Relaxed structures from a DFT study of these cases:
- solid Ru(C7H9O2)3 (C7H9O2 has SMILES CC(=O)C1=C([O-])CCC1); molecular crystal, hypothetical packing copied from the Al analogue
- gaseous Ru(C7H9O2)3 (C7H9O2 has SMILES CC(=O)C1=C([O-])CCC1); hypothetical packing copied from the Al analogue

They can include metastable forms, forms that only their symmetry keeps from distorting, and reference structures, such as a clean host or a free molecule. Many lattices were held, and may come from another functional.

The crystal (Ru(C7H9O2)3, net moment 4 μB), relaxed in rev-vdW-DF2 with the lattice free:
{"group": "P2_1/c", "cell": {"a": 8.21, "b": 15.565, "c": 14.901, "beta": 92.5}, "sites": [["C", "4e", 0.0131, 0.6523, 0.0577], ["C", "4e", 0.061, 0.6435, 0.822], ["C", "4e", 0.1035, 0.1609, 0.6649], ["C", "4e", 0.1145, 0.6509, 0.144], ["C", "4e", 0.117, 0.5524, 0.8112], ["C", "4e", 0.1288, 0.0953, 0.9157], ["C", "4e", 0.1618, 0.0005, 0.9238], ["C", "4e", 0.164, 0.2398, 0.6332], ["C", "4e", 0.2375, 0.0939, 0.6638], ["C", "4e", 0.2474, 0.5329, 0.4992], ["C", "4e", 0.2777, 0.6211, 0.5157], ["C", "4e", 0.2834, 0.6372, 0.1418], ["C", "4e", 0.3126, 0.0195, 0.0788], ["C", "4e", 0.3398, 0.2308, 0.6091], ["C", "4e", 0.3612, 0.6338, 0.6072], ["C", "4e", 0.373, 0.6207, 0.0567], ["C", "4e", 0.3942, 0.1486, 0.6587], ["C", "4e", 0.396, 0.6407, 0.2157], ["C", "4e", 0.4264, 0.5437, 0.6311], ["C", "4e", 0.4317, 0.1311, 0.3154], ["C", "4e", 0.4583, 0.0882, 0.4079], ["H", "4e", 0.0178, 0.5898, 0.0227], ["H", "4e", 0.0197, 0.1068, 0.8719], ["H", "4e", 0.0456, 0.5182, 0.7579], ["H", "4e", 0.0612, 0.7009, 0.012], ["H", "4e", 0.1002, 0.5163, 0.874], ["H", "4e", 0.1137, 0.1254, 0.9816], ["H", "4e", 0.1141, 0.1674, 0.4284], ["H", "4e", 0.2123, 0.0421, 0.1199], ["H", "4e", 0.2219, 0.0519, 0.6037], ["H", "4e", 0.2321, 0.1274, 0.884], ["H", "4e", 0.2398, 0.0506, 0.7224], ["H", "4e", 0.2469, 0.5514, 0.7968], ["H", "4e", 0.2708, 0.6568, 0.6548], ["H", "4e", 0.3106, 0.5731, 0.0122], ["H", "4e", 0.3432, 0.2234, 0.5352], ["H", "4e", 0.3515, 0.0956, 0.2673], ["H", "4e", 0.3604, 0.1018, 0.4541], ["H", "4e", 0.3774, 0.1961, 0.3213], ["H", "4e", 0.3797, 0.0774, 0.0587], ["H", "4e", 0.3825, 0.6801, 0.0165], ["H", "4e", 0.414, 0.2124, 0.1273], ["H", "4e", 0.4336, 0.5313, 0.7038], ["H", "4e", 0.4396, 0.1658, 0.7272], ["H", "4e", 0.4497, 0.0364, 0.8929], ["H", "4e", 0.4558, 0.684, 0.6052], ["H", "4e", 0.4631, 0.018, 0.3989], ["H", "4e", 0.4944, 0.1156, 0.6263], ["O", "4e", 0.0358, 0.664, 0.2163], ["O", "4e", 0.0851, 0.1905, 0.1173], ["O", "4e", 0.1071, 0.5456, 0.3556], ["O", "4e", 0.1762, 0.7013, 0.8231], ["O", "4e", 0.2382, 0.6859, 0.4663], ["O", "4e", 0.3688, 0.6527, 0.2994], ["Ru", "4e", 0.1416, 0.6723, 0.3394]]}

A free molecule (21 C, 27 H, 6 O and 1 Ru atoms, net moment 1 μB), relaxed in rev-vdW-DF2:
55
pbc="F F F"
H -3.609 -2.387 -0.612
H -4.85 -1.36 0.179
H -3.927 -2.522 1.146
H 3.856 2.076 0.58
H 3.63 3.547 -0.422
H 4.266 2.072 -1.166
H 1.456 -3.69 -2.453
H 3.006 -2.88 -2.172
H 1.779 -2.11 -3.231
H -3.197 2.932 2.519
H -1.879 2.483 3.623
H -0.7 3.849 -3.218
H -0.87 2.338 -4.137
H 0.592 -2.808 3.295
H 2.275 -2.319 3.014
H -4.397 -0.831 2.961
H -5.024 0.561 2.063
H 3.187 3.019 -3.222
H 2.216 4.356 -2.582
H 1.994 -4.613 -0.233
H 3.3 -3.639 0.461
H -4.476 1.638 4.179
H -3.101 0.542 4.443
H 1.19 4.103 -4.777
H 1.482 2.349 -4.772
H 2.463 -4.714 2.48
H 0.804 -4.744 1.841
O -1.803 -0.793 -0.28
O 1.606 1.24 0.18
O 0.72 -0.875 -1.426
O -1.021 1.557 1.262
O -0.689 1.483 -1.607
O 0.349 -0.833 1.517
C -2.8 -0.784 0.554
C 2.159 1.993 -0.724
C 1.333 -1.979 -1.142
C -2.093 1.22 1.868
C 0.183 2.161 -2.244
C 0.995 -1.931 1.346
C -2.942 0.115 1.613
C 1.538 2.401 -1.907
C 1.465 -2.513 0.151
C -3.857 -1.824 0.295
C 3.559 2.448 -0.408
C 1.929 -2.703 -2.321
C -2.668 2.074 2.976
C -0.18 2.915 -3.505
C 1.388 -2.778 2.537
C -4.121 0.159 2.564
C 2.16 3.311 -2.946
C 2.203 -3.797 0.477
C -3.646 1.119 3.679
C 1.188 3.205 -4.143
C 1.723 -4.138 1.906
Ru -0.144 0.299 -0.057

A free molecule (21 C, 27 H, 6 O and 1 Ru atoms, net moment 1 μB), relaxed in rev-vdW-DF2:
55
pbc="F F F"
H -0.844 -3.841 3.125
H -1.71 -2.432 3.76
H 0.077 -2.39 3.641
H 0.957 1.849 -4.662
H 1.77 2.928 -3.517
H -0.015 2.765 -3.463
H 2.549 2.486 3.013
H 2.488 3.632 1.664
H 3.395 2.093 1.485
H -2.859 -3.774 -1.628
H -3.785 -2.269 -1.811
H 3.168 -2.53 -3.042
H 4.035 -2.187 -1.53
H -3.244 2.002 2.124
H -2.733 3.332 1.066
H -3.534 -3.32 2.263
H -2.698 -4.547 1.296
H 3.674 1.335 -3.817
H 2.93 -0.008 -4.702
H 0.399 3.574 3.517
H -0.099 4.483 2.081
H -4.7 -4.235 -0.059
H -4.801 -2.517 0.389
H 4.966 -1.095 -3.92
H 4.976 -0.126 -2.429
H -2.231 4.349 3.25
H -1.816 2.763 3.938
O 0.024 -1.344 1.445
O 0.066 1.001 -1.79
O 1.494 0.853 0.617
O -1.349 -1.393 -1.128
O 1.538 -1.388 -0.986
O -1.471 0.829 0.512
C -0.935 -2.16 1.768
C 1.047 1.098 -2.637
C 1.269 1.867 1.388
C -2.1 -2.164 -0.442
C 2.295 -0.94 -1.91
C -1.24 1.819 1.299
C -1.984 -2.526 0.922
C 2.143 0.234 -2.687
C -0.007 2.336 1.745
C -0.841 -2.739 3.154
C 0.926 2.226 -3.627
C 2.5 2.559 1.914
C -3.258 -2.899 -1.08
C 3.508 -1.717 -2.373
C -2.387 2.637 1.853
C -3.083 -3.508 1.275
C 3.269 0.317 -3.698
C -0.26 3.537 2.635
C -4.104 -3.33 0.129
C 4.325 -0.663 -3.138
C -1.746 3.387 3.032
Ru 0.049 -0.245 -0.223
